Calculated properties

When double perovskite NaLa$_2$IrO$_6$ is calculated with r2SCAN, the cohesive energy with SOC is 5.75 eV per atom.